DFT results

* diamond cubic Si [Fd-3m], In on Si's site next to interstitial Fe, charge +1, spin 2, about Cs symmetry, nucleus: Si with 4 Si at 2.36 to 2.41 Å and 1 Fe at 2.83 Å, 2.83 Å from the atom with the most spin: HSE06 N↑ − N↓ in the atom's Voronoi cell 0.016 electrons, PAW-sphere s spin population of the atom 0.003 electrons, l = 1 component of the spin population in the atom's PAW sphere 0.008 electrons, N_d↑ − N_d↓ in the atom's PAW sphere 0.001 electrons